{"compound": "monoclinic calcium nitride", "space_group": "C2/m, No. 12", "method": "GW (G0W0@r²SCAN)", "calculated VBM–CBM gap [eV]": 2.15, "observed": "Ca3N2 (α, anti-bixbyite, Ia-3): band gap 1.55 eV"}
{"compound": "orthorhombic In3Ga5P8", "space_group": "Fmm2, No. 42", "method": "DFT-LDA", "remark": "doubtful: it includes the strain energy of another functional's geometry", "E_form [eV atom⁻¹]": -0.31}